Computed values

Compound & System & Method & Bond length from La to the ligand's O [Å] & Bond length from La to hydroxide [Å] & Shortest bond length from La to water [Å] & Longest bond length from La to water [Å] \\
\hline
[La(H$_{3}$SiO$_{4}$)(OH)(H$_{2}$O)$_{6}$]⁺(aq) & square antiprismatic, singlet, ligand bound by 1 O, protonated at O ×3; ligand, in any protonation state: silicate & B3LYP-D4/C-PCM with no outer waters & 2.407 & 2.486 & 2.660 & 2.782 \\